{"formula": "NiAu2In4", "sg": "R-3m", "xc": "SevenNet-0 (machine-learned potential)", "softest optical mode frequency at q = 0 (negative if unstable) [cm⁻¹]": 44.47}
{"formula": "LiLaS2", "sg": "R3m", "xc": "r2SCANh", "theoretical Eg [eV]": 3.2}
{"formula": "ScAlTe3", "sg": "P21/m", "xc": "PET-OMAD-S+D3(BJ) (machine-learned potential)", "ΔHf [eV atom⁻¹]": -0.7}
{"formula": "Cu2InGaO4", "sg": "Pnnm", "xc": "TM", "theoretical Eg [eV]": 0.7}